Calculated properties

Crystal & Symmetry & Method & Remark & Formation energy from the elements [eV per atom] & expt. \\
\hline
trigonal Mg6Rh2Pd & P-3m1, #164 & DFT (PBEsol) & - & -0.39 & - \\
monoclinic Ca2Pb3O8 & C2/m, #12 & DFT (LDA) & doubtful: it includes the strain energy of another functional's geometry & -1.87 & - \\
rhombohedral ordered CdS0.25Te0.75 & R3m, #160 & DFT (PBEsol) & - & -0.41 & - \\
hexagonal CuAg & P-6m2, #187 & hybrid DFT (HSE06) & - & 0.11 & - \\
trigonal ZnIr2Sn2 & P-3m1, #164 & hybrid DFT (HSE06) & - & -0.32 & - \\
ScRhPtPd & Pmmm & MACE-MPA-0 (machine-learned potential) & - & -0.82 & - \\
orthorhombic ZrTi2Si6 & C222, #21 & hybrid DFT (HSE06) & - & -0.53 & - \\
rhombohedral AlB4Sb5 & R3m, #160 & hybrid DFT (HSE06) & - & 0.31 & - \\
tetragonal LaIrP & I41md, #109 & DFT (PBEsol) & - & -1.20 & - \\
monoclinic Pb5Si3 & Cm, #8 & DFT (r2SCAN) & - & 0.37 & - \\
CuBi2VO6 & C2/m & DFT (PBEsol) & - & -1.44 & - \\
hexagonal Ti3Ag & P63/mmc, #194 & DFT (PBEsol) & - & 0.08 & - \\
monoclinic YTl2BiSeS3 & Pm, #6 & DFT (LDA) & doubtful: it includes the strain energy of another functional's geometry & -0.96 & - \\
CoAl3 & P63/mmc & DFT (PBEsol) & - & -0.41 & CoAl3 (phase not stated): formation enthalpy = -36.4 kcal/mol (298 K) \\
Rb2CaThSe4 & P2/m & PET-MAD-S 1.6+D3(BJ) (machine-learned potential) & - & -2.00 & - \\
tetragonal NaYW2O8 & I-4, #82 & MS-B86bl & - & -2.37 & - \\
tetragonal Sc3Pd2Cu & P4/mmm, #123 & DFT (PBEsol) & - & -0.68 & - \\
orthorhombic NaIn2Cl3 & Immm, #71 & PET-MAD-S 1.6 (machine-learned potential) & - & -1.29 & - \\
hexagonal BaPtGa & P63/mmc, #194 & DFT (r2SCAN) & - & -0.84 & - \\
tetragonal LiPbBi & P4/nmm, #129 & DFT (r2SCAN) & - & -0.30 & - \\
hexagonal W2O3 & P63/mmc, #194 & rVV10 & - & -1.21 & - \\
monoclinic La4C4S3O & Cm, #8 & r2SCAN+D3(BJ) & doubtful: it includes the strain energy of another functional's geometry & -1.55 & - \\
cubic TaPtAl & F-43m, #216 & DFT (PBEsol) & - & -0.66 & - \\
tetragonal InGa2Al2P5 & I-4m2, #119 & PET-OMat-S (machine-learned potential) & - & -0.45 & - \\
tetragonal Na2MnGeS4 & I-4, #82 & DFT (r2SCAN) & - & -1.04 & - \\
orthorhombic MgZn4SeTe4 & Imm2, #44 & MACE-MPA-0 (machine-learned potential) & - & -0.63 & - \\
TiNb3 & Fm-3m & MACE-MPA-0 (machine-learned potential) & - & 0.02 & - \\
Cu2InAlSe4 & I-42m & DFT (LDA) & - & -0.51 & - \\
Nb5VC6 & P-3m1 & DFT (r2SCAN) & - & -0.65 & - \\
tetragonal Mg2Sc2Au4B & I4/mmm, #139 & r2SCAN+SOC & - & -0.42 & - \\
tetragonal Pd8Ga & I4/mmm, #139 & PET-MAD-S 1.6 (machine-learned potential) & - & -0.24 & - \\
orthorhombic ordered Ta0.5Nb0.5Pd2 & Pmmm, #47 & optB88-vdW & doubtful: it includes the strain energy of another functional's geometry & -0.46 & - \\